| compound | system | functional | remark | result |
|---|---|---|---|---|
| polar Pca2₁ phase of Hf0.5Zr0.5O2 with 6.25 cat.% Gd and compensating vacancies on 1.56% of O sites | (111) film at 0% biaxial strain, one quasi-random Hf15Zr15Gd2O63 cell | r2SCAN+rVV10 | - | effective coordination number (ECN) of O 3.4; average bond length lav of O 2.141 Å |
| bare Ru(0001) slab | reaction Ti(NMe2)4 → C8H23N4Ti* + H* (by C-H scission; Ti(NMe2)4 = tetrakis(dimethylamido)titanium) at a full inhibitor layer of butanethiol (bound by BuSH → C4H9S* + ½ H2; 5.7 per nm²), less one molecule per cell,, 1.57 nm² cell, gas at 10 Pa | transition-state theory on rev-vdW-DF2//r2SCAN+rVV10 | not checked against measurements; a product has no bond to the surface, and might desorb; an unconfirmed saddle; with estimated vibrations | log10(k_rev/s⁻¹) at 250 °C 0.0 |